crystal & space group & theory & result \\
\hline
Ba$_2$NiH$_6$ & No. 64 & r2SCAN meta-GGA & formation enthalpy -0.51 eV/atom \\
Ag$_2$FeF$_6$ & No. 136 & r2SCAN+U & ⟨q$_{Bader}$⟩(Ag) 1.08 e; ⟨q$_{Bader}$⟩(Fe) 2.14 e; ⟨q$_{Bader}$⟩(F) -0.72 e \\